indium gallium aluminum antimonide In3Ga2AlSb6 (space group C222)
functional: r²SCAN
atomic volume: 32.0 Å3/atom

LaScTa2O8 (space group C2), -3% biaxial strain in the (100) plane
functional: GGA-PBEsol
atomic volume: 11.8 Å3/atom